Computed values

Task: estimate the LAK on r2SCAN geometries result for an O atom (bonded to 3 In and 1 Ga; to 3 In without the defect; 2.69 Å from the defect) at an O vacancy holding one H (charge -1; as H on metal; the missing O was bonded to 3 In and 1 Ga; nearest metals Ga at 1.9 Å, In at 2.4 Å, In at 2.6 Å, In at 2.7 Å and In at 3.1 Å) in a-In-Ga-O (cation ratio In:Ga = 1:1) (remark: such values missed their lab check; a learned potential made the glass; it may ionize in a larger cell; metals trap two of the electrons, and in HSE06 such forms are almost never as stable as charge +1; includes a lasting rearrangement of the glass).
Answer: quadrupole coupling C_Q of ¹⁷O -1.60 MHz

Task: estimate the r2SCAN meta-GGA result for an In atom (bonded to 5 O; 3.60 Å from the defect) at interstitial H (charge -1; as a hydroxyl; nearest metals Zn at 2.5 Å, In at 2.6 Å, In at 2.9 Å, In at 2.9 Å and In at 3.0 Å) in a-In-Zn-O (cation ratio In:Zn = 5:1) (remark: not checked against measurements; a learned potential made the glass; it may ionize in a larger cell; metals trap two of the electrons, and in HSE06 such forms are almost never as stable as charge +1; without the cell's charged background, about 0.2 eV higher per unit of positive charge; with the core hole its sign may differ).
Answer: initial-state In 1s binding-energy shift (relative to its element's mean in the defect-free film) -0.28 eV and initial-state In 1s binding-energy shift (relative to the same atom without the defect) 0.03 eV

Task: estimate the DFT (PBEsol) result for intermetallic AuSn (P63/mmc) (NiAs-type crystal, [0001] tensile test, cell otherwise free to relax) (remark: not checked against measurements).
Answer: engineering tensile strain at the peak stress 7.5 %

Task: estimate the PBEsol on r2SCAN geometries result for In diffusion via vacancies in titanium(IV) carbide (Fm-3m) (C-site substitutional–vacancy pair, vacancy also on the C site) (remark: the same calculation in r2SCAN missed its lab check).
Answer: activation energy of diffusion at a fixed vacancy concentration 2.95 eV

Q: What does r2SCAN meta-GGA give for an O atom (bonded to 3 In; 2.13 Å from the defect) at interstitial H (charge +1; as a hydroxyl; nearest metals In at 2.5 Å, In at 2.5 Å, In at 2.6 Å, In at 3.1 Å and Ga at 3.3 Å) in amorphous In-Ga-Zn-O (In:Ga:Zn = 3:2:1) (remark: not checked against measurements; a learned potential made the glass; without the cell's charged background, about 0.2 eV higher per unit of positive charge; with the core hole its sign may differ)?
A: The initial-state O 1s binding-energy shift (relative to its element's mean in the defect-free film) is -0.33 eV and the initial-state O 1s binding-energy shift (relative to the same atom without the defect) is 0.07 eV.

Task: estimate the RPBE//rev-vdW-DF2 result for the reaction ScCp2Cl* → ScCpCl* + (Cp)* on Al/Sc-terminated Al3Sc(111) precovered with 2.5 (Cp) per nm² (slab cell with a surface area of 2.03 nm²) (remark: an adsorbed state may be short-lived; the path may rise further; a lower path may have been missed; only an estimate, as no saddle converged; DFT didn't follow the whole path).
Answer: activation barrier from the adsorbed reactant 1.92 eV

Task: estimate the PBEsol ΔSCF on r2SCAN+rVV10 geometries result for a W atom (in F4HO2W; bonded to 4 F and O, and to O of the surface) of the adsorbed product of the step O-WF5* + H2O2 → O-WF4(OOH)* + HF (earlier: WF6 binds at O-H and loses F as HF) on α-cristobalite SiO2(101) surface with 4.9 single silanol groups per nm² (surface coverage 0.61 nm⁻²) (remark: not checked against measurements; the product may have lower forms; less sure, as electrons probably drifted into a level that the hole pulls down; less sure for a transition metal in a compound).
Answer: core-level W 4f7/2 binding-energy shift (relative to W bonded to 6 F in gaseous WF6) -2.93 eV

Q: What does transition-state theory on RPBE//r2SCAN+rVV10 give for the reaction Al-N-H* + BCl3 → Al-N-BCl2* + HCl (next cycle's ligand exchange; following N-H* + AlMe3 → N-AlMe2* + CH4 and then N-AlMe2* + NH3 → N-AlMe(NH2)* + CH4 and then N-AlMe(NH2)* + NH3 → N-Al(NH2)2* + CH4; the grafted Al is bonded to one N and two NH2 of the surface) on (0001) surface of β-Si3N4 covered with NH2 (6.0 nm⁻²) and NH (6.0 nm⁻²) (A_cell = 1.50 nm²) (remark: r2SCAN+rVV10 missed its lab check on barriers)?
A: The log10 of the rate constant of crossing the barrier in s⁻¹ (from the adsorbed state, 100 °C) is 1.8, the log10 of the rate constant of crossing the barrier in s⁻¹ (from the adsorbed state, 200 °C) is 4.1, the log10 of the rate constant of crossing the barrier in s⁻¹ (from the adsorbed state, 300 °C) is 5.7 and the log10 of the rate constant of crossing the barrier in s⁻¹ (from the adsorbed state, 400 °C) is 6.8.

Task: estimate the harmonic transition-state theory on optB88-vdW//rev-vdW-DF2 result for the reaction of adsorbed Ir(hfac) with adsorbed H giving adsorbed Ir and adsorbed Hhfac on Ir(111) (Hhfac: hexafluoroacetylacetone (enol), hfac: hexafluoroacetylacetonate) (remark: the same calculation in rev-vdW-DF2 missed its lab check on barriers; only an estimate, as no saddle converged).
Answer: log10 of the forward rate constant in s⁻¹ (200 °C, per site at unit coverages) -5.2, log10 of the forward rate constant in s⁻¹ (300 °C, per site at unit coverages) -2.5, log10 of the forward rate constant in s⁻¹ (400 °C, per site at unit coverages) -0.5 and log10 of the backward rate constant in s⁻¹ (300 °C, per site at unit coverages) 4.4

Q: What does r2SCAN+rVV10 give for one N2 molecule on free-standing graphene with a divacancy whose 4 rim atoms are replaced by N (remark: r2SCAN+rVV10 missed its lab check on the few such cases measured)?
A: The adsorption energy (in its physisorption well, negative if bound) is -0.174 eV.

Task: estimate the RPBE on rescaled r2SCAN geometries result for a free-standing 0.69 nm thick (100) film of NbAs (I41md) (4 atomic layers, with 2.4 F atoms/nm² adsorbed in an ordered layer on the top face) (remark: not checked against measurements).
Answer: adsorption energy per F atom (against ½ F2, negative if bound, without zero-point energy) -4.61 eV

Task: estimate the HSE06 hybrid DFT result for a Ru interstitial defect in ferroelectric lithium metaniobate (remark: a lower state may be missing; less sure for a partly filled d or f shell; the host's gap is unsure; the guest may have taken a host atom's site; this method missed its lab check).
Answer: transition level below conduction band (+2/+1) 0.78 eV and transition level below conduction band (+1/0) 0.51 eV

Task: estimate the r2SCAN-D4//rev-vdW-DF2 result for solid V(C16H22Si2) (C16H22Si2 has SMILES C[Si](C)(c1ccccc1)[Si](C)(C)c1ccccc1) (orthorhombic molecular crystal, Pnma (No. 62), Z = 4) (remark: the same calculation in rev-vdW-DF2 missed its lab check on differences between like compounds).
Answer: static sublimation energy (no vibrations) 113.6 kJ/mol, sublimation enthalpy at 298 K (estimated as the static energy minus 2RT) 108.6 kJ/mol and D4 dispersion part of the static sublimation energy 75.0 kJ/mol

Q: What does B3LYP-D4/C-PCM give for the aqueous cleavage of the Si-Si bond of SiF2-Si on an edge of a ten-atom cage cut from silicon and capped with H, as on a (100) face (a cluster model of silicon) by OH⁻ with N(CH3)4⁺ (3 further explicit waters, etchant at 1 mol/L, its parts already together, associative path) (remark: this method missed its lab check; rough, as its top isn't a saddle)?
A: The Gibbs energy rise at 25 °C (between the two points that set ωB97M-V's barrier) is 39.7 kJ/mol.

Task: estimate the r2SCAN+rVV10 result for wurtzite-structure GaN with 8.33% of its cation sites occupied by Fe (zero stress, single Ga44Fe4N48 SQS, homogeneous polarization switching via the nonpolar h-BN-like phase) (remark: an electronic state is unsure).
Answer: volume per cation site (at the transition state) 22.20 Å³, c/a ratio (at the transition state) 1.412 and calculated band gap (at the transition state) 1.20 eV

Q: What does binary-encounter-Bethe (BEB) theory on G0W0 levels//ωB97X-D3(BJ) give for gaseous CH3 (name: methyl radical) (remark: this method missed its lab check)?
A: The peak total electron-impact ionization cross section is 3.26 Å².

Q: What does rev-vdW-DF2 give for the band of the bend of OH bonded to Hf and Zr (mixed with the bend of OH bonded to Hf and two Zr; the highest in wavenumber of 3 such; one mode per cell) at the reacting site after the step O-HfCl3* + H2O → O-HfCl2(OH)* + HCl (earlier: HfCl4 binds at O-H and loses Cl as HCl) on hydroxylated monoclinic ZrO2(-111), with 4.5 bridging OH per nm² (1.3 nm² cell) (remark: such values missed their lab check in r2SCAN+rVV10; the product may have lower forms)?
A: The harmonic wavenumber is 846 cm-1.

Task: estimate the r2SCAN molecular dynamics result for one impact of a neutral 25 eV F atom on bare (0001) face of Ru (normal impact, in-plane distance from the aim point 0.77 Å for outermost-layer Ru and 1.30 Å for Ru at depth 2.0 Å, sample at 0 K, depths referenced to the topmost host atom, negative outward) (remark: one trajectory, not a mean).
Answer: distance from the projectile to its nearest atom (at 28.3 fs) 1.88 Å, distance from the projectile to its nearest atom (at 33 fs) 2.15 Å, distance from the projectile to its nearest atom (at 37.6 fs) 2.11 Å, distance from the projectile to its nearest atom (at 46.8 fs) 2.52 Å and distance from the projectile to its nearest atom (at 51.6 fs) 2.88 Å

Q: What does PBEsol ΔSCF on r2SCAN+rVV10 geometries give for a Cl atom (in Cl2Si; bonded to Si; accepting an H bond from O; Cl-Si 2.19 Å) of the adsorbed product of the step O-H* + O-SiCl3* → (O)2SiCl2* + HCl (earlier: SiCl4 binds at O-H and loses Cl as HCl) on hydroxylated α-Al2O3(0001), with 15.3 bridging OH per nm² (coverage 0.73 per nm²) (remark: not checked against measurements; the product may have lower forms)?
A: The core-level Cl 2p3/2 binding-energy shift (relative to Cl bonded to Si in gaseous SiCl4) is -3.28 eV.

Task: estimate the CCSD(T)//ωB97X-D3(BJ) result for the gas-phase dissociative electron attachment e⁻ + HfCl3(OEt) → HfCl2(OEt)⁻ + Cl (remark: not checked against measurements).
Answer: thermochemical threshold energy at 0 K 4.21 eV

Q: What does ωB97X-D3(BJ) give for the abstraction transition state of Al(CH3)2Cl(g) + O(g) → Al(CH2)(CH3)Cl(g) + OH(g) (via the spin-triplet route)?
A: The C-H distance (breaking bond) is 1.29 Å, the C-H Mayer bond order (breaking bond) is 0.53, the O-H distance (forming bond) is 1.22 Å and the O-H Mayer bond order (forming bond) is 0.42.

Task: estimate the r2SCAN+rVV10 with HSE06 band edges result for Te-site Bi in magnesium cadmium telluride (Mg3CdTe4) (P-43m) (atomically ordered alloy) (remark: such peaks were too low in GaN; this method missed its lab check on levels).
Answer: emission peak if radiative (electron capture at charge 0) 1.15 eV

Task: estimate the r2SCAN meta-GGA result for an O atom (bonded to 1 In and 2 Ga; 2.94 Å from the defect) at interstitial H (charge +1; as a hydroxyl; nearest metals Ga at 2.4 Å, Zn at 2.5 Å, In at 2.6 Å, In at 2.8 Å and Zn at 3.4 Å) in amorphous In-Ga-Zn-O (In:Ga:Zn = 1:4:1) (remark: not checked against measurements; a learned potential made the glass; without the cell's charged background, about 0.2 eV higher per unit of positive charge; with the core hole its sign may differ).
Answer: initial-state O 1s binding-energy shift (relative to its element's mean in the defect-free film) -0.24 eV and initial-state O 1s binding-energy shift (relative to the same atom without the defect) 0.19 eV

Q: What does r2SCAN meta-GGA give for Hf0.5Zr0.5O2 in the polar orthorhombic Pca2_1 structure with N substituted on 3.12% and F on 3.12% of the anion sites (unstressed, a single quasi-random Hf16Zr16O60N2F2 supercell, uniform P reversal in which polar and spacer layers trade places) (remark: the same calculation in r2SCAN+rVV10 missed its lab check; real films switch at far lower fields)?
A: The intrinsic coercive field from the path's steepest slope (forward) is 14.4 MV/cm and the intrinsic coercive field from the path's steepest slope (backward) is 7.4 MV/cm.